rev-vdW-DF2 gives the reaction Ru(cymene)(tmm)* + O* → Ru(cymene)* + CH2C(CH2)CH2O* on Ru(0001) precovered with 5.0 O per nm² (1.59 nm² cell, cymene: p-cymene, tmm: trimethylenemethane) (remark: DFT didn't follow the whole path) a Ru-C bond length in the transition state (breaking bond) of 2.18 Å, a C-O bond length in the transition state (forming bond) of 3.81 Å, a TS imaginary mode frequency with a frozen slab (absolute value) of 83 1/cm, a net adsorbate charge at the transition state from Bader analysis of -0.48 e and a ΔZPE‡ (forward) of -0.02 eV.